According to r²SCAN, the Ge_Ga defect in tetragonal Mg9InGa2 [P4/mmm, #123] (x_Ge = 25%) has a density of electronic states g(E) within roughly 0.4 eV on either side of the Fermi level of 0.360 states/eV per atom.

According to r²SCAN, tetragonal K2SBr5Cl [I4mm, #107] has an atomic volume of 29.9 Å^3/atom.

According to HSE, monoclinic Co2Ni3Al5 [C2/m, #12] has a calculated energy gap of 0.00 eV.

According to HSE, rhombohedral Pb7S5Se2 [R-3m, #166] has a calculated width of the largest electronic gap close to E_F of 0.811 eV and a calculated energy of the lowest unoccupied state relative to the highest occupied state of 0.811 eV.

At the GGA-PBEsol level, tetragonal BaCuCrAs2 [I-4m2, #119] shows an a of 4.050 Å, a c lattice constant of 12.71 Å, a crystallographic density D_x of 6.417 g/cm³, a mean nearest-neighbour (NN) spacing of 2.629 Å and a minimum distance between any two atoms of 2.438 Å.

At the GGA-PBEsol level, the Au_Pd defect (site 1 of 3) in monoclinic Ca6Pd5 [C2/m, #12] (on 1 of 15 sublattice sites) shows a substitutional energy of -0.31 eV.

At the r²SCAN level, tetragonal Hf2TiNi [P4/mmm, #123] shows an E_form of -0.17 eV atom⁻¹.

According to HISS, monoclinic Al2NP [Cm, #8] has a calculated energy gap of 1.25 eV.